Compound; Case; Functional; Remark; Result
Si vacancy defect on the Fe2P-type Pd2Si(11-21) surface terminated by both Pd and Si atoms; surface atoms repositioned to the most stable arrangement identified in the cell of the ideal termination; RPBE + transition-state theory with r2SCAN vibrations; "the same calculation in r2SCAN missed its lab check on pure metals' adatoms; the vibrations may not be converged with the k-points; may depend on the cell's size; may not be converged with the cell's size; the crystal distorts easily, so it may depend on the cell; may be far off, as the crystal is nearly unstable"; "log10 D of the defect itself, not weighted by its concentration, in cm²/s at 300 °C across [11-2] -16.1; lg(δD) for surface mass transport, δD in cm³/s, T = 100 °C, across [11-2], stoichiometric crystal -40.9; lg(δD) for surface mass transport, δD in cm³/s, T = 300 °C, across [11-2], stoichiometric crystal -29.6; lg(δD) for surface mass transport, δD in cm³/s, T = 400 °C, across [11-2], stoichiometric crystal -26.4"
amorphous In-Ga-Zn oxide (In:Ga:Zn = 2:1:2); O atom (bonded to 3 Zn at 1.90 to 1.92 Å), defect-free, quenched sample 2; LAK on r2SCAN geometries; "such values missed their lab check; a learned potential made the glass"; C_Q(¹⁷O) 3.02 MHz